We ran r2SCAN+rVV10 with HSE06 band edges on the ZnTe(110)/Cu2CdSiTe4(103) interface, fit 3 and found that its band offset VBM(film) − VBM(substrate) is -0.451 eV and its band offset CBM(film) − CBM(substrate) is 0.443 eV. When Pbca HfO2(011) on R-3 CaPdF6(01-12) is calculated with r2SCAN+rVV10 with HSE06 band edges, the band offset VBM(film) − VBM(substrate) is 2.04 eV and the band offset CBM(film) − CBM(substrate) is 3.62 eV.